Simulation summary

1T-NbSe2, -0.75% uniaxial strain along [1-100] | LDA | density of states N(E) averaged over approximately E_F ± 0.2 eV: 0.520 states/eV per atom | average electron speed at the Fermi level: 5.413 10⁵ m/s | E(ε) − E(0): 0.557 meV/atom | uniaxial stress (+ tensile, − compressive): -1.098 GPa
AlB2-type YSi2, +1.2% uniaxial strain along [1-100] | r2SCAN | density of states N(E) averaged over approximately E_F ± 0.2 eV: 0.536 states/eV per atom | average electron speed at the Fermi level: 7.307 10⁵ m/s | uniaxial stress (+ tensile, − compressive): -2.195 GPa
tetragonal Mn2PtGe (P4/mmm), -2.4% uniaxial strain along [100] | HSE06 | density of states N(E) averaged over approximately E_F ± 0.2 eV: 0.316 states/eV per atom | degree of spin polarisation around E_F: -6.84 % | maximum site-projected spin moment: 4.336 μ_B | E(ε) − E(0): 3.050 meV/atom | uniaxial stress (+ tensile, − compressive): -2.483 GPa
hexagonal Hf2GaC (P63/mmc) | r2SCAN | density of states N(E) averaged over approximately E_F ± 0.2 eV: 0.268 states/eV per atom
TiW2 (P-3m1) | PBEsol | density of states N(E) averaged over approximately E_F ± 0.2 eV: 1.058 states/eV per atom | average electron speed at the Fermi level: 3.837 10⁵ m/s | free-carrier plasma energy averaged over all directions: 6.100 eV | basal-plane Drude plasma energy ħω_p: 6.190 eV | intraband plasma energy for polarisation parallel to the c axis: 5.915 eV | direction-averaged ρλ: 6.582 10⁻¹⁶ Ω m²
HfNbCr4 (F-43m), +1.5% biaxial strain in the (110) plane | HSE06 | density of states N(E) averaged over approximately E_F ± 0.2 eV: 0.402 states/eV per atom | E(ε) − E(0): 6.541 meV/atom | average in-plane stress (tensile positive): 4.787 GPa
orthorhombic LaCoO3 (Imma) | LDA | density of states N(E) averaged over approximately E_F ± 0.2 eV: 0.593 states/eV per atom
tetragonal In3GaBi4 (I-42m), on the lattice of In3GaSb4 | PBEsol | density of states N(E) averaged over approximately E_F ± 0.2 eV: 0.062 states/eV per atom
tetragonal AgNi2Sn (P4/mmm) | r²SCAN+rVV10 | density of states N(E) averaged over approximately E_F ± 0.2 eV: 0.628 states/eV per atom | average electron speed at the Fermi level: 3.838 10⁵ m/s
TaIrPtNi (Pmmm) | HSE06 | density of states N(E) averaged over approximately E_F ± 0.2 eV: 0.174 states/eV per atom | average electron speed at the Fermi level: 5.104 10⁵ m/s | modulus of rigidity (Hill average): 147.1 GPa | polycrystalline Young's modulus (Hill): 378.5 GPa | Poisson's ratio ν_H in the Hill approximation: 0.286 | polycrystalline longitudinal elastic wave velocity v_l: 5.166 km s⁻¹
cubic MgZrFe4 (F-43m) | LDA | density of states N(E) averaged over approximately E_F ± 0.2 eV: 0.792 states/eV per atom | degree of spin polarisation around E_F: 1.37 % | maximum site-projected spin moment: 1.300 μ_B
cubic MgZr3 (Pm-3m) | PBEsol | density of states N(E) averaged over approximately E_F ± 0.2 eV: 1.045 states/eV per atom | free-carrier plasma energy averaged over all directions: 2.955 eV | direction-averaged ρλ: 17.21 10⁻¹⁶ Ω m²